Computed values

Within r2SCANh+SOC, Zn₃HgS₃Te in R3m (-1.6% uniaxial strain parallel to [11̄00]) (remark: doubtful) is found to have a calculated bandgap energy of 0.15 eV.
Ga₃AuBa in I4mm was studied in PET-OMat-S (machine-learned potential), where its volume per atom equals 23.5 Å^3/atom.
Within DFT-r2SCAN, ordered Ge₀.₇₅Sn₀.₂₅O₂ in Cmmm is found to have a D_calc of 6.443 g/cm³, a mean nearest-neighbour (NN) spacing of 1.901 Å, an a-axis length of 6.313 Å, a cell length b of 6.408 Å, a lattice parameter c of 5.920 Å and a Sn-site bond length averaged over the 6 nearest neighbours of 2.027 Å.
Within DFT (LDA), TiGe in Immm is found to have a N(E) within ~0.2 eV of EF of 0.850 states/eV per atom.
Within DFT-r2SCAN, PbNb₂ in I4/mmm is found to have a volume per atom of 19.9 Å^3/atom.
Rh2PtCu2Al3 in Cmm2 was studied in PET-MAD-S 1.6 (machine-learned potential), where its lowest Γ-point phonon frequency excluding acoustic modes (imaginary reported as negative) equals 66.64 cm-1.
TlKRb₂Br₄ in P2/m was studied in DFT-HSE06, where its Br-site bond length averaged over the 6 nearest neighbours equals 3.423 Å.
Ta₂ZrHfGe₂ in I4mm (-0.5% uniaxial strain parallel to [110]) was studied in DFT-PBEsol, where its N(E) within ~0.2 eV of EF equals 0.457 states/eV per atom, its E_strained − E_unstrained equals 0.440 meV per atom and its longitudinal stress in uniaxial tension (+) or compression (−) equals -1.705 GPa.